MgRu2P2 (space group I4/mmm) was studied in r2SCAN, where its Mg-site Vzz equals -0.76 ×10²¹ V/m², its EFG asymmetry (Mg) equals 0.00, its Mg quadrupolar coupling constant CQ (absolute value) equals 3.68 MHz, its Mg NQR frequency ν_NQR (highest line) equals 1.10 MHz, its Ru-site Vzz equals -0.09 ×10²¹ V/m² and its EFG asymmetry (Ru) equals 0.00.